{"formula": "Ba2SiAsP", "sg": "Pmmn", "xc": "r2SCAN+rVV10", "absorptive part of the interband relative permittivity at 0.5 eV": 51, "absorptive part of the interband relative permittivity at 0.75 eV": 13, "absorptive part of the interband relative permittivity at 1 eV": 6.6, "absorptive part of the interband relative permittivity at 1.25 eV": 4.6, "absorptive part of the interband relative permittivity at 1.5 eV": 4.8, "absorptive part of the interband relative permittivity at 2 eV": 4.7}
{"formula": "LaYIrGe2", "sg": "C2/m", "xc": "r2SCAN", "absorptive part of the interband relative permittivity at 0.5 eV": 49, "absorptive part of the interband relative permittivity at 0.75 eV": 32, "absorptive part of the interband relative permittivity at 1 eV": 23, "absorptive part of the interband relative permittivity at 1.25 eV": 17, "absorptive part of the interband relative permittivity at 1.5 eV": 16, "absorptive part of the interband relative permittivity at 2 eV": 15}
{"formula": "LaCuGa", "sg": "C2/m", "xc": "r2SCAN", "absorptive part of the interband relative permittivity at 3 eV": 9.4, "absorptive part of the interband relative permittivity at 5 eV": 8.1}
{"formula": "YMnCoC2", "sg": "I-4m2", "xc": "r2SCAN", "absorptive part of the interband relative permittivity at 0.5 eV": 63, "absorptive part of the interband relative permittivity at 0.75 eV": 47, "absorptive part of the interband relative permittivity at 1 eV": 28, "absorptive part of the interband relative permittivity at 1.25 eV": 23, "absorptive part of the interband relative permittivity at 1.5 eV": 20, "absorptive part of the interband relative permittivity at 2 eV": 16}
{"formula": "BaPtSn3", "sg": "I4mm", "xc": "r2SCAN", "absorptive part of the interband relative permittivity at 0.5 eV": 47, "absorptive part of the interband relative permittivity at 0.75 eV": 32, "absorptive part of the interband relative permittivity at 1 eV": 33, "absorptive part of the interband relative permittivity at 1.25 eV": 18, "absorptive part of the interband relative permittivity at 1.5 eV": 19, "absorptive part of the interband relative permittivity at 2 eV": 22}
{"formula": "LaPd4Cu", "sg": "Cmmm", "xc": "r2SCAN", "absorptive part of the interband relative permittivity at 0.5 eV": 25, "absorptive part of the interband relative permittivity at 0.75 eV": 25, "absorptive part of the interband relative permittivity at 1 eV": 25, "absorptive part of the interband relative permittivity at 1.25 eV": 30, "absorptive part of the interband relative permittivity at 1.5 eV": 28, "absorptive part of the interband relative permittivity at 2 eV": 24}
{"formula": "Ti4GeC2As", "sg": "P-6m2", "xc": "r2SCAN", "absorptive part of the interband relative permittivity at 3 eV": 16, "absorptive part of the interband relative permittivity at 5 eV": 13}
{"formula": "SrPt2Zn3", "sg": "P6/mmm", "xc": "r2SCAN", "absorptive part of the interband relative permittivity at 0.5 eV": 108, "absorptive part of the interband relative permittivity at 0.75 eV": 36, "absorptive part of the interband relative permittivity at 1 eV": 25, "absorptive part of the interband relative permittivity at 1.25 eV": 24, "absorptive part of the interband relative permittivity at 1.5 eV": 16, "absorptive part of the interband relative permittivity at 2 eV": 9.1}
{"formula": "Zr4Cu", "sg": "I4/m", "xc": "r2SCAN", "absorptive part of the interband relative permittivity at 0.5 eV": 127, "absorptive part of the interband relative permittivity at 0.75 eV": 63, "absorptive part of the interband relative permittivity at 1 eV": 38, "absorptive part of the interband relative permittivity at 1.25 eV": 30, "absorptive part of the interband relative permittivity at 1.5 eV": 26, "absorptive part of the interband relative permittivity at 2 eV": 20}
{"formula": "Ca3GaSi3", "sg": "Imm2", "xc": "r2SCAN", "absorptive part of the interband relative permittivity at 3 eV": 15, "absorptive part of the interband relative permittivity at 5 eV": 7.6}
{"formula": "Ca3Pt2In3", "sg": "P-62m", "xc": "r2SCAN", "absorptive part of the interband relative permittivity at 0.5 eV": 124, "absorptive part of the interband relative permittivity at 0.75 eV": 45, "absorptive part of the interband relative permittivity at 1 eV": 29, "absorptive part of the interband relative permittivity at 1.25 eV": 22, "absorptive part of the interband relative permittivity at 1.5 eV": 13, "absorptive part of the interband relative permittivity at 2 eV": 10}
{"formula": "TaRhCu2", "sg": "I-4m2", "xc": "r2SCAN", "absorptive part of the interband relative permittivity at 0.5 eV": 60, "absorptive part of the interband relative permittivity at 0.75 eV": 45, "absorptive part of the interband relative permittivity at 1 eV": 32, "absorptive part of the interband relative permittivity at 1.25 eV": 29, "absorptive part of the interband relative permittivity at 1.5 eV": 27, "absorptive part of the interband relative permittivity at 2 eV": 23}